Calculated properties

| Compound | Symmetry | System | Theory | Remark | Result |
|---|---|---|---|---|---|
| m-HfO$_{2}$ | - | W$_{Hf}$-Sc$_{Hf}$ pair, charge +2, spin 1/2, about C1 symmetry, nucleus: Hf with 7 O at 2.03 to 2.20 Å, 2.14 Å from the atom with the most spin | HSE06 | - | Voronoi atomic spin population ρ -0.014 electrons; atomic s spin population ρ$_{s}$ (PAW sphere) -0.001 electrons; local p-channel spin population (PAW-sphere projection) -0.001 electrons; d-projected spin magnetization within the atom's PAW sphere -0.014 electrons |
| gaseous CoCp(CO)(OH2) | - | name: aqua(carbonyl)(cyclopentadienyl)cobalt | ωB97M-V//ωB97X-D3(BJ) | not checked against measurements; a ground state's spin is unsure; spin-contaminated | IP_vert 6.71 eV; adiabatic EA (anion relaxes to weakly associated fragments) 0.95 eV |
| amorphous phase of In-Ga-Zn-O with 2:1:2 cation stoichiometry | - | O atom (bonded to 1 In and 3 Zn; 3.33 Å from the defect) at an O vacancy (charge 0; the missing O was bonded to 2 Ga and 1 Zn; nearest metals Ga at 1.3 Å, Zn at 1.9 Å, Ga at 2.7 Å, Zn at 2.8 Å and In at 3.4 Å) | LAK on r2SCAN geometries | such values missed their lab check; a learned potential made the glass; includes a lasting rearrangement of the glass | C_Q(¹⁷O) 1.96 MHz |
| the first intermediate in the aqueous cleavage of the Si-N bond of Si(NH2)(OH)2-NH2 (a cluster model of silicon nitride) by two HF | - | 3 further explicit waters, etchant at 1 mol/L, its parts already together, associative path; at this point: adduct | B3LYP-D4/C-PCM | - | Si(central)–N(leaving) bond length 1.943 Å; silicon–fluorine distance in the new bond 1.742 Å; ∠(new ligand–central atom–leaving group) 178 deg |
| BiSbTe3 | P2/m | Ir on Sb's site, an ordered alloy | DD-RSH-CAM | this method missed its lab check | only stable charge state 0.00 e |
| baddeleyite (ZrO$_{2}$) | - | Y$_{Zr}$-La$_{Zr}$ pair, charge -1, spin 1/2, about C1 symmetry, nucleus: O with 3 Zr at 2.14 to 2.25 Å and 1 La at 2.42 Å, 4.44 Å from the atom with the most spin | HSE06 | this charge is never the stable one | ¹⁷O isotropic hyperfine coupling constant -3.22 MHz; ¹⁷O dipolar hyperfine coupling T (A∥ = a$_{iso}$ + 2T) -2.01 MHz; e²qQ/h for ¹⁷O 0.91 MHz; EFG asymmetry (V$_{xx}$ − V$_{yy}$)/V$_{zz}$ 0.42; Voronoi atomic spin population ρ 0.011 electrons; local p-channel spin population (PAW-sphere projection) 0.010 electrons |
| bare β-Si$_{3}$N$_{4}$ (0001) surface | - | surface Si atom (bonded to 3 N, and to O of the adsorbate; 0.3 Å below the adsorbate-free surface's top heavy atom; Si-N 1.61 to 1.80 Å, Si-adsorbate O 1.71 Å) beside intact adsorbed CoCp(CO)2, coverage = 0.67/nm2 | r2SCAN on r2SCAN+rVV10 geometries | the surface is metastable, as it has a lower form | ground-state QTAIM charge of Si 3.09 e; Bader charge on core-ionised Si, counting the hole's positive charge 3.07 e |
| Ru(C2H5)Cp(CO)2* → Ru(C2H4)Cp(CO)2* + H* on Ru(10$\bar{1}$5) with 4.1 co-adsorbed C$_{2}$H$_{5}$ per nm² | - | cell cross-section 1.69 nm^2 | harmonic transition-state theory on RPBE//rev-vdW-DF2 | any barrier to entering the layer is left out; may be too fast, as any rise to the separated fragments isn't counted | log10 of the reactive sticking probability at 300 °C, assuming no blocking by the layer -26.0 |
| gas-phase dissociative electron attachment e⁻ + Mg(EtCp)(NH2) → Mg(NH2) + EtCp⁻ | - | - | B2GP-PLYP-D3(BJ)//ωB97X-D3(BJ) | not checked against measurements | thermochemical threshold at 0 K 1.78 eV |
| pre-reactive complex in the gas-phase reaction of NbBr$_{5}$ with HN(CH$_{3}$)$_{2}$ forming Nb(N(CH$_{3}$)$_{2}$)Br$_{4}$ and HBr | - | singlet state | ωB97M-V//ωB97X-D3(BJ) | not checked against measurements | relative enthalpy ΔH at 298 K (isolated reactants taken as zero) -117.2 kJ mol⁻¹ |
| amorphous SiO2 with 4.1 F per nm² | - | C atom (bonded to 2 N, and to Si of the surface) of intact adsorbed 1,3-dimethylimidazol-2-ylidene, coverage 0.69 per nm² | r2SCAN ΔSCF on r2SCAN+rVV10 geometries | not checked against measurements; one small patch, and a learned potential made the glass; the surface is metastable, as it has a lower form | C 1s binding-energy shift from the gas-phase IMe reference (C bonded to 2 N) 2.21 eV; initial-state part of the C 1s shift (relative to C bonded to 2 N in gaseous IMe) 3.14 eV; final-state (screening) part of the C 1s shift (relative to C bonded to 2 N in gaseous IMe) -0.93 eV |
| gas-phase ligand exchange Ti(N(CH3)2)2Cl2 + SiH3N(CH3)2 → Ti(N(CH3)2)3Cl + SiH3Cl | - | - | transition-state theory with Eckart tunneling on r2SCAN-D4//ωB97X-D3(BJ) | not checked against measurements | log10 of the high-pressure-limit rate constant (cm³ molecule⁻¹ s⁻¹) at 100 °C -26.0; log10 of the high-pressure-limit rate constant (cm³ molecule⁻¹ s⁻¹) at 200 °C -24.2; log10 of the high-pressure-limit rate constant (cm³ molecule⁻¹ s⁻¹) at 300 °C -22.9; log10 of the high-pressure-limit rate constant (cm³ molecule⁻¹ s⁻¹) at 400 °C -22.0 |
| the gas-phase ligand exchange SiHBr3 + BH3 → SiH2Br2 + BH2Br | - | - | ωB97X-D3(BJ) | - | ΔS‡(298 K, 1 bar) relative to separated reactants on the singlet surface -146.7 J/(mol K); zero-point vibrational energy contribution to the enthalpy of activation from separated reactants along the singlet path 13.3 kJ mol⁻¹ |
| polar orthorhombic (Pca21) Hf$_{0.5}$Zr$_{0.5}$O$_{2}$ with Si on 6.25% of the cation sites and Ce on 6.25% of the cation sites | - | fully relaxed Hf$_{14}$Zr$_{14}$Si$_{2}$Ce$_{2}$O$_{64}$ supercell, one special quasi-random structure | PBEsol | not checked against measurements | theoretical band gap E$_{g}$ (counting any defect levels) 2.19 eV |
| reaction Mo(acac)3(g) + 3/4 (CH3)3CNH2(g) → Mo(s) + 3/4 CH3C(CH2)CH3(g) + 3/4 CH3CN(g) + 21/4 C2H4(g) + 3 CO2(g) | - | acac: acetylacetonate | ωB97M-V with measured sublimation enthalpies | this method missed its lab check | reaction enthalpy ΔH at T = 298 K 4.64 eV |
| reaction [Sn(NH$_{3}$)(H$_{2}$O)$_{4}$]²⁺ ⇌ [Sn(NH$_{3}$)(OH)(H$_{2}$O)$_{2}$]⁺ + H$_{2}$O + H⁺ in aqueous solution | - | - | LC-ωPBE-D3(BJ)/SMD//B3LYP-D4 with no outer waters and a literature proton hydration energy | the same calculation in ωB97M-V/SMD missed its lab check; the method's mean absolute error on like measurements is 4.1 log units | pKa value at 25 °C -0.8 |